| formula | symmetry | system | method | remark | result | experiment |
|---|---|---|---|---|---|---|
| Sn_W point defect in suspended monolayer 2H-WSe$_{2}$ | - | - | r²SCAN+rVV10 + SOC | such values missed their lab check | (−2/−1) CTL above the VBM 1.51 eV; (−2/−1) CTL below the CBM -0.10 eV; (-1/-2) transition level referenced to vacuum -3.58 eV | - |
| 4H-silicon carbide | - | boron–vacancy complex ($\mathrm{B_{Si}}$–$\mathrm{V_{Si}}$), both defect sites at hexagonal (h) Si positions, net magnetization 2 μB in charge state -1 and 3 μB in charge state -2, with charge state -1 in a metastable structure | HSE06 | may be a broken-symmetry spin state; the spin is unsure; the pair isn't bound at some charges | (−2/−1) CTL above the VBM 1.76 eV; (−2/−1) CTL below the CBM 1.38 eV | - |
| O_i defect in amorphous In-Ga-Zn oxide, cation ratio In:Ga:Zn = 10:1:1 | - | where, in charge state 0, a peroxide bond joins an O lying 2.23 and 2.25 Å from two In atoms to an O lying 1.97 Å from Zn and 2.26 and 2.41 Å from two In atoms | HSE06 | a learned potential made the glass; not checked against measurements, and a related check on crystals missed; one site in one model | (−2/0) CTL above the VBM 1.70 eV | - |
| titanium atom replacing tungsten next to a missing sulfur atom in a free-standing 2H-WS$_{2}$ monolayer | - | - | r²SCAN+rVV10 + SOC | such values missed their lab check | (−1/0) CTL above the VBM 0.52 eV; (−1/0) CTL below the CBM 1.20 eV; (0/-1) transition level referenced to vacuum -5.21 eV; (−2/−1) CTL above the VBM 1.57 eV; (−2/−1) CTL below the CBM 0.14 eV; (-1/-2) transition level referenced to vacuum -4.15 eV | - |
| silicon | - | rhenium on a lattice site ($\mathrm{Re_{Si}}$) | HSE06 | spin-orbit coupling matters here, and is left out; less sure for a partly filled d or f shell | (−1/0) CTL above the VBM 0.45 eV; (−1/0) CTL below the CBM 0.69 eV | Si (Fd-3m): defect level below the conduction band = 0.07 eV (single crystal, for Re, acceptor, DLTS) |
| α-silicon nitride | - | antimony-on-silicon substitution ($\mathrm{Sb_{Si}}$), 6c site, 4-fold coordinated by nitrogen, average site–N distance 1.74 Å | HSE06 | a charge may not be stable; the host's gap may be too narrow; this method missed its lab check | (−2/−1) CTL above the VBM 5.43 eV; (−2/−1) CTL below the CBM 0.71 eV | - |
| HfO2 | Pca21 | Mg on Hf's site next to Si on Hf's site, in its lowest form at each charge | HSE06 | its two charges lie on unlike sites or axes; not checked against measurements | (−3/−2) CTL above the VBM 5.16 eV; pressure coefficient of the (-2/-3) charge transition level with respect to the valence band edge 54 meV/GPa; ∂(E$_{CBM}$ − ε(-2/-3))/∂P -45 meV/GPa | - |
| monoclinic zirconium dioxide | P2$_{1}$/c | vacancy on the oxygen sublattice ($\mathrm{V_{O}}$), O site, CN = 4 (Zr), d$_{avg}$ = 2.21 Å, M = 0 μB (q = 0), 1 μB (q = -1) | DD-r²SCAN | - | (−1/0) CTL above the VBM 5.40 eV; (−1/0) CTL below the CBM 0.61 eV | - |
| hafnon (hafnium silicate) | - | ruthenium interstitial defect ($\mathrm{Ru_{i}}$) | DD-RSH-CAM | a lower state may be missing; less sure for a partly filled d or f shell; the carriers may be the host's own; a charge may not be stable; this method missed its lab check | (−4/−2) CTL above the VBM 7.96 eV; (−4/−2) CTL below the CBM 0.90 eV | - |
| HZO | Pc | carbon-on-oxygen substitution ($\mathrm{C_{O}}$), ordered alloy, ground-state structure in each charge state | HSE06 | not checked against measurements | (−2/+2) CTL above the VBM 3.05 eV; pressure coefficient of the (+2/-2) charge transition level with respect to the valence band edge 4 meV/GPa; ∂(E$_{CBM}$ − ε(+2/-2))/∂P 7 meV/GPa | - |
| ZnInGaO4 | R3m | Cd on Ga's site | r²SCAN with HSE06 band edges + a polaron self-interaction correction | may be too deep; the host's gap may be too narrow; this method missed its lab check | (−1/0) CTL above the VBM 1.04 eV; (−1/0) CTL below the CBM 1.99 eV | - |
| La on Mo's site in free-standing monolayer 2H-MoS2 | - | - | dielectric-dependent range-separated hybrid r²SCAN | such values missed their lab check | (−2/−1) CTL above the VBM 2.29 eV; (−2/−1) CTL below the CBM 0.46 eV; (-1/-2) transition level referenced to vacuum -4.37 eV | - |
| wurtzite GaN | P63mc | P on N's site next to interstitial N, in its lowest form at each charge | HSE06 | not checked against measurements | (−1/0) CTL above the VBM 2.85 eV; pressure coefficient of the (0/-1) charge transition level with respect to the valence band edge 6 meV/GPa; ∂(E$_{CBM}$ − ε(0/-1))/∂P 32 meV/GPa | - |
| h-BN (monolayer, free-standing), defect: Re_B | - | - | HSE06 | such values missed their lab check | (0/+1) CTL above the VBM 1.83 eV; (+1/0) transition level referenced to vacuum -4.74 eV; (−1/0) CTL above the VBM 5.08 eV; (0/-1) transition level referenced to vacuum -1.49 eV | - |
| gallium arsenide | - | oxygen interstitial defect ($\mathrm{O_{i}}$), most stable geometry for each charge state | HSE06 | - | (−2/0) CTL above the VBM 1.27 eV; pressure coefficient of the (0/-2) charge transition level with respect to the valence band edge -18 meV/GPa; ∂(E$_{CBM}$ − ε(0/-2))/∂P 136 meV/GPa | - |
| O_ad on free-standing ML GaS | - | - | r²SCAN+rVV10 | the same atoms are lower as another defect; such values missed their lab check | (−1/0) CTL above the VBM 3.04 eV; (−1/0) CTL below the CBM -0.23 eV; (0/-1) transition level referenced to vacuum -3.46 eV; (−2/−1) CTL above the VBM 3.45 eV; (−2/−1) CTL below the CBM -0.64 eV; (-1/-2) transition level referenced to vacuum -3.05 eV | - |